Simulation summary

| Compound | Symmetry | Case | experiment | Method | Remark | Result |
|---|---|---|---|---|---|---|
| Ca2SbF | R-3m | - | - | GLLB-SC | - | mean electron effective mass 0.49 m_e |
| trigonal Cd2Sb2Te5 | P-3m1, no. 164 | uniaxial [11-20] strain of +1.5% | - | DFT-LDA | - | energy relative to the unstrained cell 0.892 meV/atom; uniaxial stress, positive in tension 0.764 GPa |
| tetragonal LiNi2O2F | P4/nmm, no. 129 | - | - | r²SCAN | - | calculated gap between filled and empty bands at the mesh's k-points, which can be wider than the band gap (0 if under 0.1 eV) 2.35 eV |
| monoclinic InGaPSb | Pm, no. 6 | - | - | PET-OMAD-S (machine-learned potential) | - | volume 27 Å³/atom |
| tetragonal lead titanium oxide | - | - | formation enthalpy -1198.7 kJ/mol (macedonite, 298.15 K) | DFT-LDA | doubtful: it relaxed to a cell whose proportions differ from the given one's by over 8% | formation energy -2.6 eV/atom |
| monoclinic Tl2Cu2Cl3Br3 | Cm, no. 8 | - | - | PET-OMat-S (machine-learned potential) | - | formation energy -0.7 eV/atom |
| YNiBi | F-43m | on the lattice of YPdBi | - | vdW-DF2 | - | lowest optical phonon at the zone centre (negative if imaginary) 103.6 cm⁻¹ |
| cubic Pd3Ge | Pm-3m, no. 221 | - | - | DFT-LDA | doubtful | density of states within about 0.2 eV of the Fermi level 0.261 states/eV per atom |